Simulation summary

MgNbPt2 (P4/mmm); PET-OMat-S (machine-learned potential); c44: 108.8 GPa; Poisson's ratio (Hill): 0.272; vL (polycrystal): 4.564 km s⁻¹; S-wave velocity of the polycrystalline material: 2.556 km s⁻¹; elastic-constant Debye temperature TD: 335.0 K
W4Ni3 (P1); r2SCAN meta-GGA; N(E) within ~0.4 eV of EF: 0.875 states/eV per atom
Cd4MgS3Se2 (Cm); HSE06 hybrid DFT; ΔEf: -0.9 eV per atom
NaZrS2 (R-3m), (11-20) surface, 7.2 Å film; r2SCAN meta-GGA; γ_surf: 0.8 J/m^2
MoSi2, film with its surfaces parallel to the (101) planes, roughly 12 Å in thickness, outermost Si sites occupied by Al; DFT (PBEsol); computed bandgap: 0.0 eV
Zn2SiO4-V, point defect Co_{Zn} (site 2 of 3), site fraction 1/8; DFT (PBEsol); ΔE_sub: 1.8 eV
Ge5Si3C2 (Imm2), (010) face, 5.4 Å thick; r2SCAN meta-GGA; work function Φ: 4.7 eV
Mg3HfZr12 (P4/mmm); HSE06 hybrid DFT; N(E) within ~0.4 eV of EF: 0.854 states/eV per atom
Ga2PSb (I-42d), (110) face, 16.3 Å thick; r2SCAN+D3(BJ); γ_surf: 0.9 J/m^2
PbCdSn2S4 (Pm); PBEsol0 (remark: doubtful: the k-points may have missed a band edge, or a crossing of bands); computed largest energy gap near the Fermi level: 1.097 eV; computed HOMO-LUMO gap: 1.097 eV
ZrMoO5 (C2/c); DFT (PBEsol); mean clamped-ion dielectric constant: 3.949; directionally averaged long-wavelength refractive index: 1.987
Sc3Zn4Si2 (P31m), point defect Ge_{Si}, site fraction 1/6; r2SCAN meta-GGA; ΔE_sub: -0.1 eV
SnTe5 (P2/m); r2SCAN meta-GGA; N(E) within ~0.2 eV of EF: 0.390 states/eV per atom
Mn2Fe5Co (P3m1); MACE-MPA-0 (machine-learned potential); isotropic shear modulus μ (Hill approximation): 85.02 GPa; VRH Young's modulus: 221.0 GPa; c11: 338.1 GPa; c12: 164.2 GPa; c13: 70.66 GPa; c33: 369.6 GPa
YNiSiN (P4/nmm); mBEEF; N(E) within ~0.2 eV of EF: 0.362 states/eV per atom
LaPdIn2, film with its surfaces parallel to the (001) planes, roughly 11 Å in thickness, outermost In sites occupied by Zn; DFT (PBEsol); work function Φ: 3.9 eV